Rb2KCrF6 (Fm-3m, cubic)
functional: MS2
conduction-band effective mass: 2.61 mₑ

Ba$_{2}$O$_{6}$SnTi (No. 123), cell parameters taken from Sr$_{2}$TiSnO$_{6}$
functional: LAK
remark: doubtful
conduction-band effective mass: 0.69 mₑ

AsB$_{3}$P$_{2}$ (No. 119), uniaxial strain ε = +0.5% along [100]
functional: DFT-r2SCAN
conduction-band effective mass: 0.32 mₑ

gallium selenide, two-dimensional (2D) nanosheet
functional: GLLB-SC
conduction-band effective mass: 0.17 mₑ

BiH$_{6}$InMg (No. 156)
functional: DFT-r2SCAN
conduction-band effective mass: 0.50 mₑ

MgO$_{6}$Ti$_{2}$Zn (No. 146), -0.5% equibiaxial strain in (0001)
functional: DFT-PBE
remark: doubtful
conduction-band effective mass: 3.32 mₑ

Mo$_{3}$S$_{3}$Te$_{5}$W (No. 6), external pressure of 4 GPa
functional: DFT (LDA)
conduction-band effective mass: 0.51 mₑ

zirconium titanate (No. 65), -0.5% equibiaxial strain in (001)
functional: DFT-PBEsol
remark: doubtful
conduction-band effective mass: 0.90 mₑ

Mg4SSeTe2 (Cm)
functional: DFT-PBEsol
conduction-band effective mass: 0.21 mₑ

AlF3 (Pm-3m), -1% biaxial strain in the (001) plane
functional: DFT-PBEsol
conduction-band effective mass: 0.56 mₑ

hexagonal Na3Sb (P63/mmc), +0.75% biaxial strain in the (0001) plane
functional: WC
conduction-band effective mass: 0.07 mₑ

LaBiAl2O6 (P42/mcm), -3% biaxial strain in the (001) plane, other dimensions held
functional: DFT-PBEsol
conduction-band effective mass: 0.41 mₑ